First-principles data

* monoclinic Li9MnFe6(PO4)8 (space group Pm): r²SCAN+U (remark: the magnetic order is undecided) maximum local magnetic moment 4.22 μB, spontaneous magnetization 0.12 T, energy gain of the FM state over the most stable alternative spin configuration -16 meV per magnetic atom
* orthorhombic YZrIrO6 (space group Pna2_1): r²SCAN maximum local magnetic moment 0.77 μB, spontaneous magnetization 0.00 T, energy gain of the FM state over the most stable alternative spin configuration -52 meV per magnetic atom